With BEEF-vdW, we obtain for the point defect Ge_Ga in trigonal Ti₁₀Ga₆C [P-31m] (1 in every 18 substituted) an average DOS within approximately ±0.4 eV of the Fermi level of 0.939 states/eV per atom. Calculations on cubic VW [Pm-3m] with r²SCAN yield an average DOS within approximately ±0.4 eV of the Fermi level of 0.879 states/eV per atom. With r²SCAN+SOC, we obtain for the (110) surface of BaSrIn [F-43m] (14.4 Å film) an average DOS within approximately ±0.2 eV of the Fermi level of 1.468 states/eV per atom. With GGA-PBEsol, we obtain for the (010) facet of monoclinic CdZn₃S₂Se₂ [Cm] (7.9 Å thick layer) a specific surface energy of 0.41 J/m^2. Calculations on the (010) surface of YPtAl [Pnma] (4.4 Å film) with r²SCAN yield a work function Φ of 3.71 eV. Calculations on the point defect Mn_Ti in tetragonal Ti₂NbSi₂ [P4/mbm] (1 in every 12 substituted) with SevenNet-0 (machine-learned potential) yield a ΔE_sub of 1.30 eV. With PBEsol+D3(BJ), we obtain for the (010) facet of monoclinic ordered NaCl₀.₈Br₀.₂ [C2/m] (6.0 Å thick layer) a calculated smallest direct gap of 3.835 eV. With PBEsol+DMFT, we obtain for rhombohedral CrRuFeGe [R3m] a largest screened d-shell local moment in the paramagnetic phase of 2.294 μB and a largest instantaneous d-shell magnetic moment of 2.790 μB. With r²SCAN, we obtain for the point defect Ti_Hf (11-fold site) in trigonal Hf₆CoP₂ [P31m] (1 in every 36 substituted) an average DOS within approximately ±0.4 eV of the Fermi level of 0.660 states/eV per atom. With revTPSS, we obtain for monoclinic Ni₃Si₄ [C2/m] (remark: doubtful: it includes the strain energy of another functional's geometry) a ΔEf of -0.48 eV atom⁻¹. With r²SCAN, we obtain for the (110) facet of tetragonal Mn₄FePtNi₄ [P4mm] (4.1 Å thick layer) an average DOS within approximately ±0.2 eV of the Fermi level of 0.502 states/eV per atom, a spin polarisation near the Fermi level of -24.98 % and a largest single-site spin moment (m_max) of 4.051 μB. With rev-vdW-DF2, we obtain for orthorhombic MoSSe [Pnnm] a ΔEf of -0.86 eV atom⁻¹. With GGA-PBEsol, we obtain for orthorhombic Cu₉Al₂In [Immm] a density ρ of 8.174 g/cc, a mean NN distance of 2.483 Å, a cell parameter a of 4.096 Å, a lattice parameter b of 5.975 Å, a lattice parameter c of 12.30 Å and an average nearest-neighbor distance around Al (CN = 8) of 2.490 Å. With r²SCAN, we obtain for the point defect In_Au (next to 9 Au, 1 La and 4 Zn) in monoclinic LaAu₇Zn₅ [C2] (1 in every 14 substituted) an average DOS within approximately ±0.4 eV of the Fermi level of 0.347 states/eV per atom. Calculations on the (11-20) facet of rhombohedral Sc₂PBi [R3m] (7.4 Å thick layer) with HSE (remark: doubtful) yield a work function Φ of 3.91 eV. Calculations on the (010) facet of orthorhombic AgCu₅ [Amm2] (5.3 Å thick layer) with HISS yield a work function Φ of 4.25 eV.